First-principles data

Al₆P₅As (P4̄m2, no. 115), ε_[001] = -0.8%, uniaxial by GFN1-xTB (tight binding) → strain energy per atom 0.277 meV per atom, σ (uniaxial, tension positive) -0.509 GPa
ordered Cd₀.₁₂₅Zn₀.₈₇₅Se₀.₂₅Te₀.₇₅ (Pmm2, no. 25), under biaxial strain of -0.8% in the (010) plane by Stillinger-Weber (force field) → strain energy per atom 1.071 meV per atom, mean biaxial stress (tension positive) -0.785 GPa
quartz-type aluminium arsenate, under biaxial strain of +1.5% in the (0001) plane by r2SCAN meta-GGA → strain energy per atom 1.276 meV per atom, mean biaxial stress (tension positive) 0.969 GPa
wurtzite InP (P63mc), +4.5% shear strain between [11-20] and [0001] by r2SCAN meta-GGA → strain energy per atom 4.581 meV per atom, shear stress component 1.264 GPa